Computed values

| crystal | space group | case | functional | remark | result |
|---|---|---|---|---|---|
| La2Pt4Al3Si | #115 | V(La) (q = 0) defect, 30-atom host supercell | r²SCAN | - | mean outward displacement of first-shell atoms from the defect site -0.033 Å; largest atomic shift in the host crystal 0.149 Å |
| Al2Se5 | #12 | freestanding sheet, layer count 2 | TASK | - | theoretical energy gap 2.1 eV |
| Pt5Cu | #65 | - | EAM (force field) | - | cell volume per atom 14 Å^3/atom |
| ScGe | Pnma | neutral Ge interstitial, 32-atom cell | r²SCAN | - | density of electronic states g(E) within roughly 0.4 eV on either side of the Fermi level 0.468 states/eV per atom |
| (100) Y2GaSi2 surface | #71 | t_film = 8.0 Å | GGA-PBEsol | - | surface energy 1.5 J m-2 |
| In6TeS3Se2 | #8 | freestanding sheet, thickness 1 layer | r2SCAN+D3(BJ) | - | cleavage energy 0.2 J m-2 |
| MgCd5Te6 | #3 | Mg(i) (q = 0) defect, 24-atom host supercell | r²SCAN | - | largest atomic shift in the host crystal 0.117 Å |
| Ga4Al2PAs5 | #146 | - | GGA-PBEsol | - | E_f -0.4 eV per atom |
| Ta5Nb | #166 | - | r2SCAN+SOC | - | E_f 0.1 eV per atom |
| (010) Mg3PdAu surface | #63 | t_film = 7.9 Å | TM | - | workfunction 3.3 eV |
| (10-10) ThPtIn surface | #189 | t_film = 13.0 Å | r²SCAN | - | density of electronic states g(E) within roughly 0.2 eV on either side of the Fermi level 0.643 states/eV per atom |
| (11-20) Ta2VC2 surface | #166 | t_film = 9.2 Å | HSE06 | doubtful: it includes the strain energy of another functional's geometry | surface energy 3.6 J m-2 |